First-principles data

With r2SCAN, we obtain for TaZrRa2O6 [R-3m, no. 166] a modulus of rigidity (G) of 98 GPa and a modulus of elasticity of 248 GPa. With r2SCAN, we obtain for NiFeAs2 [Pmma, no. 51] a modulus of rigidity (G) of 59 GPa and a modulus of elasticity of 151 GPa. Calculations on GaTa13CsTe4 [Pmmm, no. 47] with r2SCAN yield a modulus of rigidity (G) of 33 GPa and a modulus of elasticity of 84 GPa. Calculations on Ni3SnSb [P-6m2] with r2SCAN yield a modulus of rigidity (G) of 49 GPa and a modulus of elasticity of 133 GPa. With r²SCAN+rVV10, we obtain for AlMnLaSrO6 [P4/nmm, no. 129] a modulus of rigidity (G) of 135 GPa and a modulus of elasticity of 331 GPa. Calculations on PbSr7S8 [Fm-3m, no. 225] with r²SCAN+rVV10 yield a modulus of rigidity (G) of 35 GPa and a modulus of elasticity of 87 GPa. Calculations on Hf3GaGd2N3 [Cmcm, no. 63] with r2SCAN yield a modulus of rigidity (G) of 110 GPa and a modulus of elasticity of 268 GPa. Calculations on AuTa3 [R-3m, no. 166] with r2SCAN yield a modulus of rigidity (G) of 61 GPa and a modulus of elasticity of 167 GPa. With r2SCAN, we obtain for NbZr16Hf3Zn19N40 [Cm, no. 8] a modulus of rigidity (G) of 84 GPa and a modulus of elasticity of 218 GPa. Calculations on NbTlB2O6 [Pna21, no. 33] with r2SCAN yield a modulus of rigidity (G) of 26 GPa and a modulus of elasticity of 64 GPa. With r²SCAN+rVV10, we obtain for GaSCl [R3m, no. 160] a modulus of rigidity (G) of 17 GPa and a modulus of elasticity of 43 GPa. Calculations on BaBeSi [P63/mmc] with r²SCAN+rVV10 yield a modulus of rigidity (G) of 37 GPa and a modulus of elasticity of 89 GPa. With r²SCAN+rVV10, we obtain for ZnAgTlSiS4 [I-4, no. 82] a modulus of rigidity (G) of 14 GPa and a modulus of elasticity of 38 GPa. With r2SCAN, we obtain for Pt8V [I4/mmm, no. 139] a modulus of rigidity (G) of 89 GPa and a modulus of elasticity of 241 GPa. With PBEsol, we obtain for VTa2B6 [P6/mmm, no. 191] a modulus of rigidity (G) of 227 GPa and a modulus of elasticity of 547 GPa. Calculations on Mo6NdO2S6 [R-3, no. 148] with r2SCAN yield a modulus of rigidity (G) of 46 GPa and a modulus of elasticity of 121 GPa.